DFT results

According to rev-vdW-DF2 with spin-orbit coupling, a 4-layer stack of MoSe2 in AbA BcB CaC AbA stacking (sites lettered from the bottom, anions in capitals, doped by two symmetric gates, carriers at 300 K, atoms held fixed) (remark: not checked against measurements) has a share of the carriers on layer 3 from the bottom with 1×10¹³ holes per cm² of 0.47, a share of the carriers on layer 4 from the bottom with 1×10¹³ holes per cm² of 0.23, a share of the carriers on layer 1 from the bottom with 0.3×10¹³ holes per cm² of 0.03, a share of the carriers on layer 2 from the bottom with 0.3×10¹³ holes per cm² of 0.24, a share of the carriers on layer 3 from the bottom with 0.3×10¹³ holes per cm² of 0.51 and a share of the carriers on layer 4 from the bottom with 0.3×10¹³ holes per cm² of 0.22.

At the DFT-r2SCAN level, an In atom (bonded to 5 O; to 6 O without the defect; 2.45 Å from the defect) at an O vacancy (charge +2; the missing O was bonded to 2 In and 1 Ga; nearest metals In at 2.3 Å, Ga at 2.4 Å, In at 2.4 Å, In at 2.7 Å and Ga at 3.5 Å) in amorphous In-Ga-Zn oxide (In:Ga:Zn = 2:1:1) (remark: such values missed their lab check, which had only other elements; a learned potential made the glass; includes a lasting rearrangement of the glass) shows a quadrupole coupling C_Q of ¹¹⁵In of 124 MHz and a field-gradient asymmetry η of 0.81.